Computed values

Task: estimate the DFT (PBEsol) result for InGaSb2(100) in #31 (8.9 Å film).
Answer: mean NN distance 2.677 Å, extent of the slab's atomic coordinates along the surface normal 7.466 Å and separation of the closest pair of atoms 2.608 Å

Task: estimate the RPBE result for the neutral H(i) defect in SnGeO4 in #113 (24-atom cell).
Answer: calculated largest energy gap near the Fermi level 1.187 eV and calculated highest occupied to lowest unoccupied eigenvalue gap 0.000 eV

Task: estimate the PBE+D3(BJ) result for SnGe2S3Se3 in #157 (remark: doubtful: the gap is so narrow that the bands may be inverted).
Answer: directionally averaged hole effective mass (harmonic mean) 0.533 m_e

Task: estimate the DFT (PBE) result for TiMoC in #156.
Answer: lowest ω_opt(Γ) (< 0 if imaginary) 170.9 cm⁻¹

Task: estimate the WC result for the neutral V(N) defect in In3NPSb in #156 (24-atom cell, from the pure elements) (remark: doubtful: it includes the strain energy of another functional's geometry).
Answer: formation energy -0.97 eV

Q: What does rev-vdW-DF2 give for NbWSe4 in #164?
A: The electronic density of states near the Fermi level (within about 0.4 eV) is 0.413 states/eV per atom.

Task: estimate the DFT (PBE) result for Ba2CaOsO6(110) in #225 (6.0 Å film).
Answer: ionization potential (IP) 3.18 eV

Q: What does HSE06+D3(BJ) give for zinc-blende HgSe(110) in #216 (6.6 Å film)?
A: The calculated band gap is 1.39 eV.
In experiments on bulk HgSe (F-43m), the band gap is 0.0 eV (zero-gap material).

Q: What does PW91 give for SrHBr in #129 (remark: doubtful: it includes the strain energy of another functional's geometry)?
A: The E_form is -1.47 eV per atom.

Q: What does EAM (force field) give for Fe3Ni2(110) in #139 (5.3 Å film)?
A: The E_surf is 1.66 J m-2.

Q: What does DFT (PBEsol) give for TaNb2N5 in #36?
A: The effective mass of electrons is 0.38 m_e.

Task: estimate the PBE+D3(BJ) result for SrSbSe3 in #148.
Answer: E_form -0.77 eV per atom